Calculations on orthorhombic Ti₂Ca₂S₃O₃ (Fmm2, #42) with BEEF-vdW (remark: doubtful: it includes the strain energy of another functional's geometry) yield an enthalpy of mixing ΔH_mix from the I4/mcm end members CaTiO₃ and CaTiS₃ of 18.55 meV per atom.